Simulation summary

Hf2O3Se [P4/nmm] | r2SCAN+rVV10 | bulk modulus K 164 GPa
La2ScZr4S10 [C2/m, No. 12] | r2SCAN | ρ 4.66 g/cc | energy relative to competing phases 22 meV atom⁻¹ | cohesive energy 5.88 eV/atom | total DOS at the Fermi energy 0.21 per eV per atom
KSr2VO5 [I4/mcm, No. 140] | r2SCAN | V/N 15.5 Å³ per atom
Cu2Sc2O5 [Pna21, No. 33] | PBEsol | elastic shear modulus 61 GPa | Young's modulus of elasticity 162 GPa
Sc7V9O24 [P1], (11-3) surface | r2SCAN+U (remark: with the H2O split) | cation-site H2O adsorption energy -1.89 eV | ΔΔE_ads(CO − H2O) at a metal/metalloid ion site 1.23 eV
TiMnAl [Cmcm, No. 63] | r2SCAN | V/N 15.3 Å³ per atom
TlAl3(BO3)4 [C2/c, No. 15] | r2SCAN+rVV10 | conduction-band density of states effective mass 0.75 m_e | density of states effective mass of holes m_dh 9.89 m_e | closest approach in energy of the next band to the lowest conduction band in the vicinity of the CBM 0.32 eV | electron effective mass in the lightest direction 0.65 m_e | largest principal value of the conduction-band effective mass tensor 1.09 m_e | absolute CBM offset between spin channels 0.00 eV
ZrSn2 [Fddd, No. 70], (131) surface | RPBE | E_ads(N) from RPBE -0.92 eV
BiSeI [P3m1] | rev-vdW-DF2 | net magnetization 0.00 μB/atom
SbAs3Te6 [P21/m] | r2SCAN+rVV10 | net magnetization 0.00 μB/atom
BaPt4Si2 [P4/mmm, No. 123] | r2SCAN | ρ 11.59 g/cc | energy relative to competing phases 300 meV atom⁻¹ | cohesive energy 5.48 eV/atom | total DOS at the Fermi energy 0.33 per eV per atom
SbTe5 [C2221, No. 20] | r2SCAN+rVV10 | calculated E_g^dir 0.47 eV
BaSr2IF5 [P4/nmm, No. 129] | r2SCAN | V/N 21.2 Å³ per atom
CsScThBTe2 [P3m1, No. 156] | r2SCAN | V/N 30.9 Å³ per atom
MnFe2HfSb(PO4)6 [P1] | r2SCAN+U | net magnetization 0.00 μB/atom
BiAuS2 [P3121] | r2SCAN | ε_elec from r2SCAN 10.97